Simulation summary

Task: estimate the r2SCAN+rVV10 result for C₈H₆ClFO₃ in P2₁.
Answer: E_above_hull 250 meV atom⁻¹, E_coh 5.02 eV atom⁻¹ and ρ 1.69 g/cc

Q: What does DFT (r2SCAN) give for BZBP (Ba₃ZnB₅O₁₀(PO₄)) in Pmn2₁?
A: The 11 component of the elastic stiffness tensor in Voigt notation is 152 GPa, the 12 component of the elastic stiffness tensor in Voigt notation is 47.5 GPa, the 13 component of the elastic stiffness tensor in Voigt notation is 70.4 GPa, the 22 component of the elastic stiffness tensor in Voigt notation is 142 GPa, the 23 component of the elastic stiffness tensor in Voigt notation is 41.5 GPa and the 33 component of the elastic stiffness tensor in Voigt notation is 121 GPa.

Q: What does r2SCAN+rVV10 give for Ni₂PdTe₆ in P3̄1m?
A: The average interband ε₂ between 800 and 2500 nm is 49.

Q: What does DFT (r2SCAN) give for BaV12S16 in Cm?
A: The mean Ba Bader volume is 29.0 Å³, the mean V Bader volume is 9.8 Å³ and the mean S Bader volume is 23.0 Å³.